Simulation summary

At the r²SCAN level, an O atom (bonded to 2 In and 1 Ga; 3.11 Å from the defect) at interstitial H (charge +1; as a hydroxyl; nearest metals Ga at 2.5 Å, Ga at 2.5 Å, Zn at 2.6 Å, In at 2.9 Å and In at 3.2 Å) in amorphous InGaZnO4 of low density (4.75 g/cm³) (remark: not checked against measurements; a learned potential made the glass; the structure isn't a minimum in HSE06; without the cell's charged background, about 0.2 eV higher per unit of positive charge; with the core hole its sign may differ) shows an initial-state O 1s binding-energy shift (relative to its element's mean in the defect-free film) of 0.10 eV and an initial-state O 1s binding-energy shift (relative to the same atom without the defect) of 0.37 eV.